crystal  symmetry  case  experiment  functional  remark  result
AlRu2Y3  P4/mmm, tetragonal  -  -  WC  -  DOS near EF (about ±0.2 eV) 0.533 states/eV per atom
Be4Mg2Se3Te3  P3m1, trigonal  -  -  PET-OMat-S (machine-learned potential)  -  bulk elastic modulus 51 GPa
Cd2MgO5Zn2  P1, triclinic  P1-ordered  -  PBEsol  -  electron band mass 0.11 m0
AuCoGe2Pt2  P-6m2, hexagonal  -  -  RPA@r²SCAN  doubtful: it includes the strain energy of another functional's geometry  formation energy from the elements 0.1 eV atom⁻¹
HfO6Pd2  P-31m, trigonal  -  -  LDA  -  electron band mass 0.56 m0
MoPd7  I4/mmm, tetragonal  -1.5% equibiaxial strain in (100)  -  PBEsol  -  V/N 14 Å^3/atom
Ru5Ti3  P4/mmm, tetragonal  -  -  PET-OMat-S (machine-learned potential)  -  bulk elastic modulus 214 GPa
F6MgZn2  P-31m, trigonal  -  -  r²SCAN+SOC  -  directionally averaged hole effective mass (harmonic mean) 2.259 m0
CuInSn  P4_2/mmc, tetragonal  -  -  r²SCAN-L  -  DOS near EF (about ±0.4 eV) 0.340 states/eV per atom
rock salt neptunium monoselenide  -  -  -  PET-OMat-S (machine-learned potential)  -  V/N 25 Å^3/atom
R-niobium(V) oxide  -  -  Nb2O5 (α): electron mass 4 m_e (oxygen-deficient, n-type, Seebeck effect)  PBEsol  -  electron band mass 0.59 m0
As2Po3  R-3m, rhombohedral  -  -  r²SCAN+D3(BJ)  -  V/N 30 Å^3/atom